DFT results

formula; system; theory; remark; result
V_O + S near the interface of a-Al2O3 on a-In3GaZn2O8; depth in a-Al2O3 = 0.4 Å, relative to interface 1; r²SCAN; "one site in one model; a lower structure may be missing; the passivant doesn't stay bonded at the defect; its depth differs with its charge; not checked against measurements"; "energy released on binding a free S atom, with the Fermi level at the valence-band maximum of amorphous In3GaZn2O8 2.90 eV; E_bind of S (isolated-atom reference, positive = stable against loss of the atom), EF at mid-gap of amorphous In3GaZn2O8 1.35 eV"
Si dangling bond with N_3 back-bonding and an added S, near the Si3N4/GaN interface on the polar faces; a-Si3N4/GaN(000-1) N-face, interface 2, 1.0 Å into the a-Si3N4; HSE06; "one site in one model; the site was built around H, so may be tight; a lower structure may be missing; the passivant also bonds to other atoms; not checked against measurements"; "sulfur binding energy (positive when bound, relative to the free atom) for a charge-conserving reaction at q = -1 4.64 eV; binding energy relative to an isolated S atom with the Fermi level at the conduction band minimum of GaN (positive = bound) 4.62 eV"
Si DB (N_3 back-bonds) with added S near the SiO2/Si3N4 interface; depth in a-Si3N4 = 6.8 Å, relative to interface 1; HSE06; "one site in one model; a nearby site is lower; a lower state of another sort isn't counted; the site was built around H, so may be tight; a lower structure may be missing; the passivant also bonds to other atoms; its rebonding leaves an atom further out short of a bond; not checked against measurements"; sulfur binding energy (positive when bound, relative to the free atom) for a charge-conserving reaction at q = 0 3.15 eV
an O vacancy with added S near the interface of amorphous HfO2 on amorphous InGaZnO4; 5.7 Å into the amorphous HfO2 from interface 1; HISS; "one site in one model; a lower structure may be missing; the passivant doesn't stay bonded at the defect; includes a wider rearrangement of the stack; an unsure charge correction; not checked against measurements"; "energy released on binding a free S atom, with the Fermi level at the valence-band maximum of amorphous InGaZnO4 17.00 eV; E_bind of S (isolated-atom reference, positive = stable against loss of the atom), EF at mid-gap of amorphous InGaZnO4 9.90 eV; energy required to remove the S atom to a free atom, with the Fermi level at the CBM of amorphous InGaZnO4 2.79 eV"
V_O + S near the interface of a-HfO2 on a-In2O3; depth in a-HfO2 = 5.4 Å, relative to interface 1; HISS; "one site in one model; not checked against measurements"; "sulfur binding energy (positive when bound, relative to the free atom) for a charge-conserving reaction at q = +1 3.59 eV; sulfur binding energy (positive when bound, relative to the free atom) for a charge-conserving reaction at q = 0 5.48 eV"
V_O + S near the interface of a-SiO2 on a-InGaZnO4; depth in a-SiO2 = 0.3 Å, relative to interface 1; HSE06; "one site in one model; a nearby site is lower; a lower state of another sort isn't counted; the passivant doesn't stay bonded at the defect; includes a wider rearrangement of the stack; an unsure charge correction; its depth differs with its charge; not checked against measurements"; energy released on binding a free S atom, with the Fermi level at the valence-band maximum of amorphous InGaZnO4 4.74 eV